DFT results

HSE06 hybrid DFT predicts that ZnSbO₂I in P2₁/m (remark: doubtful: it relaxed to a cell whose proportions differ from the given one's by over 8%) has a S-wave velocity of the polycrystalline material of 1.506 km/s and an elastic-constant Debye temperature T_D of 175.7 K. HSE06 hybrid DFT gives Mg₂Zn₃SSe₄ in R3m a calculated lowest direct bandgap of 2.639 eV. r2SCAN meta-GGA predicts that SnGe₄SSe₄ in R3m (-2% uniaxial strain along [0001]) has a minimum optical phonon frequency ω_min at the Γ point (imaginary modes negative) of 37.14 cm-1. r2SCAN meta-GGA predicts that Al₂Ir in Pmmm has a density of 9.629 g/cc and a mean distance between the iridium site and the 12 closest atoms of 2.720 Å. r2SCAN meta-GGA gives La₂CoNiSe₆ in R3̄ a near-Fermi-level density of states (DOS, window half-width ≈ 0.2 eV) of 0.546 states/eV per atom. LDA+SOC predicts that TaV in P4/nmm (2 + 2 superlattice) has a near-Fermi-level density of states (DOS, window half-width ≈ 0.4 eV) of 1.451 states/eV per atom. HSE03 predicts that KNa2TlBr2Cl2 in P2/m has a calculated band gap of 4.34 eV. AM05 gives RhPdAs in F4̄3m an atomic volume of 15.7 Å³/atom.